Calculated properties

## SrSnF6 in Fm-3m, #225, (001)-oriented surface, 8.7 Å film
DFT-PBEsol results
surface energy: 0.26 J/m2

## zinc-blende mercuric selenide in F-43m, #216, Cr_Hg defect, 1 in 16
DFT-PBEsol results
net spin moment of the cell: 3.926 μB
largest spin moment on one atom: 3.234 μB